BaPt2Li4 (I4/mmm) by PBEsol => density of states N(E) averaged over approximately E_F ± 0.2 eV 0.512 states/eV per atom
Fr2KAsH2F4 (I4/mmm) by rev-vdW-DF2 => theoretical electronic band gap 2.2 eV
AlHfNiRu (F-43m, #216) by PBEsol => density of states N(E) averaged over approximately E_F ± 0.2 eV 0.638 states/eV per atom, average band velocity magnitude at E_F 4.083 10⁵ m/s
CoLaP (I4_1md, #109) by r2SCAN (remark: doubtful: a missing or small moment may come from starting with too little spin, or none) => volume 19 A^3/atom
PbB2SiO6 (R-3) by PBEsol => volume 10 A^3/atom
ordered Cd0.5Zn0.5GeO2 (Pm, #6) by LDA (remark: doubtful: it relaxed to a cell whose proportions differ from the given one's by over 8%) => conduction-band effective mass 0.52 m0
ordered ZnS0.4Se0.6 (R-3m, #166) by BLYP (remark: doubtful: it includes the strain energy of another functional's geometry) => formation energy per atom -0.4 eV per atom
BaBe2N2 (I4/mcm) by PET-OMAD-S (machine-learned potential) => stiffness matrix element C44 41.03 GPa, Poisson's ratio (Hill) 0.235, isotropic aggregate V_P 6.341 km/s, shear sound speed (polycrystalline) 3.730 km/s, Debye temperature from elastic wave velocities 520.3 K
CoPdAg2In (P3m1), +1.6% biaxial strain in the (0001) plane by PBEsol => net spin moment 0.4 μB/atom
CFe2 (I4/mcm, #140) by AM05 => net spin moment 1.1 μB/atom [measured: CFe2 (ε): saturation moment per atom = 1.15 μB]
Al3NP2 (P6_3mc, #186) by HSE06 => a 3.609 Å, unit cell dimension c 17.85 Å, volumetric mass density 2.588 g/cm3, mean nearest-neighbour distance 2.123 Å, min. Al–1NN distance 1.881 Å, maximum distance from Al to its first-shell neighbors 2.361 Å
Heusler Co2FeGe (Fm-3m, #225), +2.4% uniaxial strain along [110] by WC => density of states N(E) averaged over approximately E_F ± 0.2 eV 1.109 states/eV per atom, average band velocity magnitude at E_F 2.139 10⁵ m/s, spin polarization P close to the Fermi level -65.08 %, max. atomic spin moment m_s 2.818 μB
NaAgS (F-43m) by PBEsol+D3(BJ) => formation energy per atom -0.6 eV per atom
Be2CdZn3Te6 (P3m1) by PET-OMat-S (machine-learned potential) => formation energy per atom -0.4 eV per atom
ordered GaAs0.5Sb0.5 (P3m1, #156) by GAM => volume 28 A^3/atom
AlGa2Ir3 (P4/mmm, #123) by r2SCAN => volume 14 A^3/atom